Simulation summary

Q: What does ωB97X-D3(BJ) give for gaseous Al(O2CH)3⁻ (doublet, rearranged, anion of: tris(formato)aluminium) (remark: the ion is at best metastable)?
A: The zero-point energy correction is 1.931 eV.

Task: estimate the ωB97X-D3(BJ) result for gaseous Ti(SiH3)4⁺ (doublet, rearranged, cation of: tetrakis(silyl)titanium).
Answer: zero-point energy correction 2.823 eV

Q: What does ωB97X-D3(BJ) give for gaseous CHClBr⁺ (singlet, cation of: bromochloromethyl radical)?
A: The zero-point energy correction is 0.465 eV.

Task: estimate the ωB97X-D3(BJ) result for gaseous InFI2⁻ (doublet, anion of: fluorodiiodoindium).
Answer: zero-point energy correction 0.067 eV